First-principles data

triclinic Li2AlVO4 [P-1, triclinic] by r2SCAN+U → effective mass of holes in a direction inclined at 2° to [011] 5.5 mₑ, effective mass of holes in a direction inclined at 6° to [11−1] 29 mₑ
rhombohedral Li3Tb3ZrS8 [R-3m, rhombohedral] by DFT (r2SCAN) → basal-plane hole effective mass 2.4 mₑ, m*_h,∥c 0.50 mₑ
B2Cl4 [Pbca] by r2SCAN+rVV10 → m*_h,∥c 3.5 mₑ, hole effective mass along b 4.2 mₑ, hole eff. mass (a direction) 6.7 mₑ
triclinic BaSrCeZrO6 [P-1, triclinic] by DFT (r2SCAN) → effective mass of holes at 6° to the c-axis 2.4 mₑ, effective mass of holes in a direction inclined at 11° to [1−10] 3.5 mₑ, effective mass of holes in a direction inclined at 9° to [110] 7.0 mₑ